Computed values

Formula; Symmetry; Functional; Average Sr Bader charge [e]; Average Ni Bader charge [e]; Average P Bader charge [e]
SrNi4P2; R-3m; r2SCAN; 1.36; 0.04; -0.75